Simulation summary

Task: estimate the r2SCAN+rVV10 result for a Si•(O₂Si) dangling bond near the Si(110)/SiO2 boundary (1.4 Å into the amorphous SiO2 from interface 1, total charge 0, reaction: among the atoms of Si• + H2S, a step that breaks S-H and forms Si-H) (remark: one path at one site in one model; the reactants have a lower arrangement; the products have a lower arrangement; not checked against measurements).
Answer: energy of the final state relative to the initial state -0.19 eV

Q: What does ωB97X-D3(BJ) give for the gas-phase reaction Al(C2H5)2(OH) + H2O → Al(C2H5)(OH)2 + C2H6?
A: The d(Al–O) of the new bond in the first product is 1.70 angstrom, the MBO(Al–O) for the new bond in the first product is 1.22, the Hirshfeld charge q(Al) in the first product is 0.65 e, the length of the newly formed H–C bond in the second product is 1.10 angstrom and the MBO of the newly formed H–C bond in product 2 is 0.98.

Task: estimate the r²SCAN result for interstitial H near the interface of pseudomorphic Ge on Si(001) (7.3 Å deep on the Ge side of interface 1, 2 Ge bonds for q = +1, 1 Ge bonds for q = -1, EF = E_VBM(Ge), μ from H2 molecules) (remark: one site in one model; not checked against measurements).
Answer: formation energy (q = +1) 1.92 eV and formation energy (q = -1) 1.58 eV

Task: estimate the r²SCAN result for CuAl2 (space group No. 140) (C16-type structure, tensile axis [100], uniaxial stress state).
Answer: length of the most stretched Al–Al bond at 8.8% tensile strain 3.214 angstrom, length of the most stretched Al–Al bond at 9.4% tensile strain 3.243 angstrom, length of the most stretched Al–Al bond at 10% tensile strain 3.253 angstrom, length of the most stretched Al–Al bond at 11.2% tensile strain 3.284 angstrom, length of the most stretched Al–Al bond at 11.9% tensile strain 3.303 angstrom and length of the most stretched Al–Al bond at 12.5% tensile strain 3.331 angstrom